First-principles data

Within rev-vdW-DF2, the band of the bend of NH bonded to two Si (the lower in wavenumber of 2 such; 2 modes per cell) at the reacting site before the step N-H* + MoF6 → N-MoF5* + HF on β-Si3N4(0001) with 6.0 NH2 and 6.0 NH per nm² (1.5 nm² cell) (remark: such values missed their lab check in r2SCAN+rVV10) is found to have an intensity-weighted harmonic frequency ΣI_iω_i/ΣI_i of 785 cm-1.
Within r2SCAN+rVV10, the band of the wag of NH2 bonded to Si (mixed with the motion of the slab's own bonds; one mode per cell) at the reacting site after the step NH3(g) → NH2* + H* (at two bonded surface atoms (bare Si and bare Si)) on otherwise hydrogen-terminated Si(110) surface (in-plane cell area of 1.3 nm²) (remark: the product may have lower forms) is found to have a harm. freq. of 434 cm-1.
The band of the O-H stretch of hydrogen-bonded OH bonded to Si (the lower in wavenumber of 2 such; one mode per cell) at the reacting site after the step Hf-O-H* + SiCl4 → Hf-O-SiCl3* + HCl (earlier: HfCl4 binds at O-H and loses Cl as HCl, then H2O replaces the grafted group's Cl with OH, releasing HCl (three times)) on α-cristobalite SiO2(101) with 4.9 single silanols per nm² (1.6 nm² cell) was studied in GGA-PBEsol (remark: such values missed their lab check in r2SCAN+rVV10; the product may have lower forms), where its harm. freq. equals 3134 cm-1.
The Mg_Ga-Sc_Ga complex in wurtzite gallium nitride (charge -1, Cs symmetry, local vibrational mode: the 2nd highest of 3, in a phonon gap) was studied in RPBE at r2SCAN's lattice (remark: its lab check passed, but had no case like this), where its harm. freq. equals 366 cm-1.
Within r2SCAN+rVV10, the band of the N-H stretch of NH bonded to C and Hf (one mode per cell) at the reacting site after the step OH* + aniline → NHPh* + H2O on hydroxylated monoclinic HfO2(-111), with 2.3 terminal OH and 2.3 bridging OH per nm² (1.3 nm² cell) (remark: such values missed their lab check in r2SCAN+rVV10; the product may have lower forms) is found to have a harm. freq. of 3490 cm-1, a Morse-estimated fundamental ν01 of 3328 cm-1 and a vibrational wavenumber in the harmonic approximation with hydrogen exchanged for deuterium of 2551 cm-1.
Within PBEsol at r2SCAN's lattice, the P_Si-C_i complex in 4H-silicon carbide (4H polytype, charge 0, Cs symmetry, local vibrational mode: the 3rd highest of 4, mostly of atoms other than the defect's C and P, in a phonon gap) (remark: its lab check passed, but had no case like this) is found to have a harm. freq. of 708 cm-1.
Within rev-vdW-DF2, the band of the bend of NH bonded to Al and Hf (mixed with the symmetric N-C stretch of CH3 bonded to N; the higher in wavenumber of 2 such; one mode per cell) at the reacting site after the step N-H* + Hf(NMe2)4 → N-Hf(NMe2)3* + HNMe2 on AlN(10-10) slab with a single H adsorbed on every top-layer N and a single NH2 on every top-layer Al (in-plane cell area of 0.9 nm²) (remark: the product may have lower forms) is found to have a harm. freq. of 929 cm-1.
Within rev-vdW-DF2, the band of the O-H stretch of hydrogen-bonded OH bonded to two Al (one mode per cell) at the reacting site after the step O-H* + O-HfCl3* → (O)2HfCl2* + HCl (earlier: HfCl4 binds at O-H and loses Cl as HCl) on hydroxylated α-Al2O3(0001), with 15.3 bridging OH per nm² (1.4 nm² cell) (remark: such values missed their lab check in r2SCAN+rVV10; the product may have lower forms) is found to have a harm. freq. of 3509 cm-1.